DFT results

underdense amorphous InGaZnO4 of density 5.24 g/cm³, Zn atom (bonded to 4 O; 2.57 Å from the defect) at interstitial H (charge +1; as a hydroxyl; nearest metals Zn at 2.5 Å, Zn at 2.6 Å, Zn at 2.6 Å, In at 2.7 Å and In at 3.2 Å) by r2SCAN meta-GGA (remark: such values missed their lab check; a learned potential made the glass; includes a lasting rearrangement of the glass) => ⁶⁷Zn NQCC (C_Q) -22.0 MHz, quadrupole asymmetry parameter η 0.59